Calculations on a carbon–aluminum defect pair (C_O–Al_Zr) in monoclinic ZrO₂ [P2₁/c] (charge +2, spin 1/2, on the O site with 3 Zr at a mean 2.09 Å, about C1 symmetry, nucleus: Zr with 7 O at 2.03 to 2.36 Å, 3.41 Å from the atom with the most spin) with PBEsol on HSE06 geometries (remark: the isotropic part lacks core polarization) yield an axial hyperfine parameter b of ⁹¹Zr (defined by A∥ = a + 2b) of -1.24 MHz.